First-principles data

HSE06 at r2SCAN's lattice run on monoclinic hafnium dioxide, P-on-O substitution, charge +1, at a 3-fold site of O, C1 symmetry, atom: the defect's P, with 1 O and 3 Hf as neighbours finished: highest local vibrational mode (LVM) frequency with only this atom allowed to move = 491 cm-1
HSE06 at r2SCAN's lattice run on 4H-carborundum, interstitial N atom neighboring a Cl-on-C substitution, 4H polytype, charge -1, Cs symmetry, atom: the defect's N, with 3 Si and 1 Cl as neighbours (remark: further local modes may be missing) finished: highest local vibrational mode (LVM) frequency with only this atom allowed to move = 735 cm-1
DFT (r2SCAN) run on beta-trisilicon tetranitride, interstitial H atom neighboring a C-on-N substitution, charge 0, Cs symmetry, atom: the defect's H, with 1 C as neighbours finished: highest local vibrational mode (LVM) frequency with only this atom allowed to move = 2828 cm-1, Einstein-oscillator wavenumber ν̃_E for one atom vibrating along its second-stiffest axis in an otherwise rigid lattice = 1120 cm-1, Einstein wavenumber along the softest principal axis (all other atoms fixed) = 953 cm-1
DFT (r2SCAN) run on low quartz (silicon dioxide), O self-interstitial neighboring a Zr-on-Si substitution, charge -1, C1 symmetry, atom: the defect's O, with 1 Si, 1 O and 1 Zr as neighbours finished: highest local vibrational mode (LVM) frequency with only this atom allowed to move = 544 cm-1, Einstein-oscillator wavenumber ν̃_E for one atom vibrating along its second-stiffest axis in an otherwise rigid lattice = 510 cm-1, Einstein wavenumber along the softest principal axis (all other atoms fixed) = 302 cm-1
DFT (r2SCAN) run on elemental silicon-I, interstitial F atom neighboring an interstitial C atom, charge -1, Cs symmetry, atom: the defect's C, with 3 Si as neighbours (remark: further local modes may be missing) finished: highest local vibrational mode (LVM) frequency with only this atom allowed to move = 881 cm-1, Einstein-oscillator wavenumber ν̃_E for one atom vibrating along its second-stiffest axis in an otherwise rigid lattice = 819 cm-1, Einstein wavenumber along the softest principal axis (all other atoms fixed) = 243 cm-1